Simulation summary

When SnCo$_{4}$Mn$_{3}$ in Im$\bar{3}$m, #229 is calculated with r²SCAN, the V/N is 12 Å³/atom.
When Ru$_{5}$WTa$_{2}$B$_{2}$ in P4/mbm, #127 is calculated with r²SCAN, the total magnetic moment per atom is 0.0 μB/atom.
When inverse spinel cobalt ferrite in Imma, #74 is calculated with HSE06, the total magnetic moment per atom is 0.4 μB/atom. When CoFe2O4 (spinel, Fd-3m) is measured, the saturation moment per atom is 0.529 μB (0 K).
When V$_{2}$LiKO$_{6}$ in I$\bar{4}$, #82 is calculated with r²SCAN, the heat of formation is -2.5 eV atom⁻¹.
When pyrochlore silver antimonate is calculated with PBE, the heat of formation is -0.9 eV atom⁻¹.
When K$_{2}$PH$_{2}$ in Cm, #8 is calculated with PBEsol, the theoretical direct band gap is 1.59 eV.
When AuRbSe$_{2}$ in P4/mbm, #127 is calculated with HSEsol, the heat of formation is -0.6 eV atom⁻¹.
We ran r²SCAN on VMgNaO$_{4}$ in Cmcm, #63 and found that its V/N is 12 Å³/atom.
When W$_{4}$Si$_{8}$N$_{16}$Se$_{3}$ in Pc, #7 is calculated with r2SCAN+rVV10, the bulk modulus B$_{0}$ is 77 GPa.
We ran r2SCAN+U on Mo$_{5}$Li$_{4}$O$_{10}$ in P$\bar{1}$, #2 and found that its maximum magnetic moment on an individual atom is 1.68 μB and its spontaneous magnetization is 0.00 T.
We ran r²SCAN on CrB$_{2}$O$_{6}$ in I$\bar{4}$2m, #121 and found that its heat of formation is -2.1 eV atom⁻¹.
When cesium bromate in R3m, #160 is calculated with PBE, the V/N is 22 Å³/atom.